Computed values

## AgAu3O2 in R-3m, No. 166
r2SCAN+rVV10 results
volume per atom: 17.4 Å³/atom